monoclinic NiPd4Fe3 in C2/m, substitutional Ru impurity at the Fe site (next to 4 Fe and 8 Pd), on 1 of 12 sublattice sites by GGA-PBEsol => DOS near E_F (about ±0.4 eV) 0.925 states/eV per atom, near-E_F spin polarization -45.77 %, net spin magnetisation per cell 42.16 Bohr magnetons, largest local magnetic moment (spin contribution) 3.203 Bohr magnetons
monoclinic MgAs2P2 in P2_1/c by GGA-PBEsol => R(589 nm) 39.45 %, optical constant n at 589 nm 4.178, imaginary refractive index (589 nm) 0.890, optical constant n at 193 nm 1.440, imaginary refractive index (193 nm) 2.663
pyrochlore In2Ge2O7, substitutional Te impurity at the Ge site, on 1 of 8 sublattice sites by HSE => energy of substitution 3.75 eV
Zn4Si3GeO12 in R3 by SCAN+rVV10 (remark: doubtful: it includes the strain energy of another functional's geometry) => mixing energy relative to ZnGeO3 and ZnSiO3 in the R3c structure 6.558 meV atom⁻¹